crystal, space group, case, functional, remark, result
MoIr8, #139, -, PET-MAD-S 1.6 (machine-learned potential), -, volume 14 Å³ per atom
Hf2CSb, #166, -, r²SCAN+SOC, -, density of states within about 0.4 eV of the Fermi level 0.495 states/eV per atom
La2TaN3O, Immm, "(100) surface, 4.0 Å film", DFT-PBEsol, -, electron affinity 1.8 eV
Ta3WRu2, #123, -, PET-MAD-S 1.6 (machine-learned potential), -, volume 16 Å³ per atom
Zr4NiSn, #124, "neutral tin vacancy (V_Sn), 24-atom simulation cell, with respect to the elemental phases", DFT-HSE06, doubtful: it includes the strain energy of another functional's geometry, defect formation energy 2.3 eV
Pb3SnSe4, I4/mmm, "(100) surface, 15.2 Å film", DFT-PBEsol, -, electron affinity 3.9 eV
Y4Ir2Pd, #166, "(10-11) surface, d_slab = 8.2 Å", DFT-r2SCAN, -, mean distance to the nearest neighbour 2.777 Å; distance between the film's outermost nuclei 7.158 Å; shortest distance between two atoms 2.716 Å
Mg3La3AuIn2, P-62m, "(10-10) surface, 6.6 Å film", DFT-PBEsol, -, surface energy 1.1 J/m²
trimagnesium dibismuthide, -, "film with its surfaces parallel to the (0001) planes, thickness ~14 Å, As replacing the outermost Bi atoms", DFT-HSE06, -, ionization potential 5.7 eV
Eu2RuH6, #225, "(110) surface, d_slab = 5.2 Å", DFT-r2SCAN, -, net moment 1.6 μB per atom
Mn3Co2, #12, "(100) surface, d_slab = 8.2 Å", DFT-PBEsol, doubtful, surface energy 3.9 J/m²
CaZnSbH, #160, -, DFT-PBEsol, -, shear modulus (Hill average) 33.67 GPa; Young's modulus (Hill average) 81.44 GPa; elastic constant C11 93.24 GPa; elastic constant C12 31.10 GPa; elastic constant C13 16.45 GPa
CsCaSbCl6, #149, -, DFT-r2SCAN, -, volume 37 Å³ per atom
BaIn4Ga3, #123, -, DFT-r2SCAN, -, density of states within about 0.4 eV of the Fermi level 0.308 states/eV per atom
Hf2TiNbN4, #160, "(11-20) surface, d_slab = 4.7 Å", DFT-r2SCAN, -, surface energy 2.8 J/m²
Pd8Ga2Ge, #71, "neutral palladium vacancy (V_Pd) (next to 2 Ga, 2 Ge and 7 Pd), 33-atom simulation cell, with respect to the elemental phases", DFT-PBEsol, -, defect formation energy 0.8 eV
CdZn2S3, R3m, "(11-20) surface, 5.8 Å film", DFT-r2SCAN, -, surface energy 0.5 J/m²
Au5Ag4Al, #123, "(110) surface, d_slab = 8.3 Å", DFT-HSE06, -, work function 4.5 eV
SnGeS3, #14, "two-dimensional (2D) nanosheet, 2L", DFT (LDA), -, ionization potential 5.6 eV
nickel orthogermanate, #227, "boron substituting for germanium (B_Ge), substitution level 1/4", DFT (LDA), -, net spin moment of the cell 17 μB; largest spin moment on one atom 1.563 μB
Pb2CdSn2S5, #166, "(11-20) surface, d_slab = 6.1 Å", r²SCAN+rVV10+SOC, doubtful: it includes the strain energy of another functional's geometry, surface energy 0.5 J/m²
PtSi4P4, #1, "arsenic substituting for phosphorus (As_P) (site 3 of 4), 6.25% As-doped", DFT-PBEsol, -, theoretical gap between filled and empty levels 0.000 eV
NiRhF6, #149, -, DFT-PBEsol, -, density of states within about 0.2 eV of the Fermi level 0.843 states/eV per atom; spin polarisation near the Fermi level -59.76 %; shear modulus (Hill average) 43.21 GPa; Young's modulus (Hill average) 109.1 GPa; elastic constant C11 116.7 GPa; elastic constant C12 45.33 GPa
NiRh3Ag2Cu6, #107, -, DFT-HSE06, -, theoretical band gap 0.0 eV